Simulation summary

With DFT-HSE06, we obtain for BaCaSr2Zn2Bi4 [Cm] a mean Ba–neighbor distance (5 nearest neighbors) of 3.512 Å and a mean Ca–neighbor distance (5 nearest neighbors) of 3.311 Å.

With PET-MAD-S 1.6 (machine-learned potential), we obtain for Cs$_{2}$K$_{2}$Zn$_{4}$Sb$_{3}$P [Cm] a compression modulus of 29 GPa.

With vdW-DF2, we obtain for $\mathrm{C_{N}}$ (site 2 of 3) in wurtzite-derived Zn$_{3}$MoN$_{4}$ (1 out of 16) a net spin magnetic moment per cell of 1 Bohr magnetons and a largest local magnetic moment (spin contribution) of 0.220 Bohr magnetons.

With SevenNet-l3i5 (machine-learned potential), we obtain for $\mathrm{V_{Ca}}^{0}$ in CaLaCuTe$_{3}$ [Cmcm] (36-atom cell, chemical potentials of the pure elements) a defect formation enthalpy ΔH$_{f}$ of 3.15 eV.